First-principles data

Si (space group Fd-3m, No. 227), interstitial Cr at the perfect 60° dislocation, Burgers vector 1/2⟨110⟩, line along ⟨110⟩, glide plane (111), core structure: glide set, with a 5/7 ring and its core atoms paired along the line, one defect per 15.4 Å of line by dielectric-dependent r2SCAN hybrid on r2SCAN geometries (remark: the same calculation in r2SCAN missed its lab check) -> binding energy to the dislocation (positive if they attract, charge +1) 0.59 eV
gas-phase reaction Pt(CH2CHCH2)2 → Pt + CH2CHCH2CH2CHCH2 by rev-vdW-DF2//PBE0-D3(BJ) (remark: the same calculation in ωB97M-V missed its lab check on main-group barriers; the saddle lies below the separated products; the products need a change of spin) -> activation enthalpy at 298 K (one step) 193.9 kJ/mol
adsorbed CH₄ on an unsupported MoS₂ monolayer, coverage 0.72 per nm², intact by r2SCAN+rVV10 -> shortest nonbonded distance from adsorbate C to surface S 3.78 Å, largest change in C-H bond length on adsorption 0.002 Å
InGaZnO₄ quenched into the amorphous state at 270 K ps⁻¹, O atom (bonded to 1 In and 2 Zn; 3.51 Å from the defect) at interstitial H (charge -1; as H on metal; nearest metals Zn at 1.7 Å, Zn at 1.7 Å, Zn at 2.4 Å, Zn at 2.5 Å and Zn at 3.0 Å) by LAK on r2SCAN geometries (remark: such values missed their lab check; a learned potential made the glass; usually not the lowest form at this charge) -> quadrupole coupling C_Q of ¹⁷O 4.66 MHz
one Hf atom on free-standing pristine monolayer 1T-PtS2 by r2SCAN+rVV10 (remark: not checked against measurements; a trap on the path costs more to leave) -> barrier to pass through the sheet from where it lands 0.46 eV
Cl-covered Si(001)-2×1, reaction GeCl2(g) + Cl* → GeCl3* (insertion in a surface bond) at a surface Ge atom next to Si, 2.36 nm² cell by transition-state theory on rev-vdW-DF2//r2SCAN+rVV10 (remark: not checked against measurements) -> log10 of the rate of crossing the barrier in s⁻¹ (from the gas at 1 Torr, per free site, 400 °C) -1.8, log10 of the rate of crossing the barrier in s⁻¹ (from the gas at 1 Torr, per free site, 600 °C) -1.1, log10 of the rate of crossing the barrier in s⁻¹ (from the gas at 1 Torr, per free site, 800 °C) -0.6, log10 of the rate of crossing the barrier in s⁻¹ (from the gas at 1 Torr, per free site, 1000 °C) -0.2, log10 of the rate constant of crossing the barrier in s⁻¹ (from the adsorbed state, 400 °C) 6.9, log10 of the rate constant of crossing the barrier in s⁻¹ (from the adsorbed state, 600 °C) 7.9
the gas-phase protolysis InCl3 + N2H4 → In(NH2NH)Cl2 + HCl by ωB97M-V//ωB97X-D3(BJ) -> reaction enthalpy at 298 K 90.7 kJ/mol, Gibbs energy of reaction at 100 °C and 1 bar 91.0 kJ/mol, Gibbs energy of reaction at 200 °C and 1 bar 91.1 kJ/mol, Gibbs energy of reaction at 300 °C and 1 bar 91.1 kJ/mol, Gibbs energy of reaction at 400 °C and 1 bar 91.0 kJ/mol
N on O's site in amorphous In-Ga-Zn oxide (In:Ga:Zn = 2:1:1), at an O site originally bonded to Ga at 1.86 Å, Ga at 1.90 Å, In at 2.05 Å, Fermi level at the conduction band minimum, against ½N2 and ½O2 by r2SCAN (remark: a learned potential made the glass; not checked against measurements, and a related check on crystals missed; one site in one model) -> formation energy (charge +1) 5.40 eV, formation energy (charge -1) 4.32 eV